Computed values

Crystal & Space group & System & Functional & Remark & Result & measured \\
\hline
Ta4CP & C2/m & - & DFT (r2SCAN) & - & atomic volume 15.5 Å³/atom & - \\
tetragonal Cs3Ag2Cl2Br3 & I4/mmm & uniaxially strained by -1% along [110] & DFT-PBEsol & without LO-TO splitting & maximum zone-center phonon frequency (no LO-TO splitting) 202 cm-1 & - \\
A15 Nb3Sn & Pm-3n & - & rev-vdW-DF2 & - & calculated band gap Eg 0.00 eV & band gap = 0 eV (A15, a metal, no gap) \\
monoclinic ScAlSi2O7 & C2 & using the LuAlSi2O7 cell parameters & PBE0 & - & calculated direct band gap 7.082 eV & - \\
trigonal ZrNb2TaS8 & P3m1 & - & vdW-DF-cx & - & average DOS within approximately ±0.4 eV of the Fermi level 0.585 states/eV per atom & - \\
rhombohedral GaB3N3As & R3m & using the AlB3N3As cell parameters & PET-OMAD-S (machine-learned potential) & without LO-TO splitting & maximum zone-center phonon frequency (no LO-TO splitting) 1147 cm-1 & - \\
Ta4Nb3 & P6/mmm & -1.2% biaxial strain in the (0001) plane & MACE-MPA-0 (machine-learned potential) & - & strain-induced change in total energy 6.152 meV per atom; average in-plane stress (tensile positive) -4.555 GPa & - \\
hexagonal Ti2InN & P63/mmc & - & DFT (r2SCAN) & - & frequency of the lowest Γ-point optical mode (negative values denote imaginary frequencies) 67.36 cm-1 & - \\
orthorhombic Zn2Cd3SSe4 & Imm2 & (001) biaxial strain, ε = +0.75% & hybrid DFT (HSE06) & - & a-axis length 4.200 Å; lattice constant b 21.12 Å; lattice parameter c 5.857 Å; mass density 5.217 g cm⁻³; mean NN distance 2.504 Å; smallest first-neighbour distance of zinc 2.472 Å & - \\
rhombohedral CdGe2As2 & R-3m & - & DFT (LDA) & - & average DOS within approximately ±0.2 eV of the Fermi level 0.262 states/eV per atom & - \\
D03 Mn3Ga & - & - & r2SCAN+rVV10 & not the ground state; doubtful: it includes the strain energy of another functional's geometry & formation enthalpy 0.02 eV per atom & - \\
Ag2Zn2TeO6 & C2/m & - & DFT (r2SCAN) & - & shear sound speed (polycrystalline) 2.002 km/s; Debye temperature ΘD from the average sound velocity 278.8 K & - \\
Y3In & P4/mmm & - & DFT-PBEsol & doubtful & bulk resistivity × MFP, c direction 13.96 10⁻¹⁶ Ω m² & - \\
hexagonal KBrI2 & P63/mmc & - & r2SCAN+D3(BJ) & - & static dielectric constant ε0 7.4 & - \\
KTiO3 & C2/m & - & r2SCAN-L & - & atomic volume 12.4 Å³/atom & - \\
tetragonal Zn2GeSiAs4 & I-4 & - & PET-OMAD-S+D3(BJ) (machine-learned potential) & - & C44 53.99 GPa; isotropic Poisson ratio (VRH) 0.268; speed of sound (longitudinal, polycrystalline) 4.969 km/s; shear sound speed (polycrystalline) 2.798 km/s; Debye temperature ΘD from the average sound velocity 334.8 K & - \\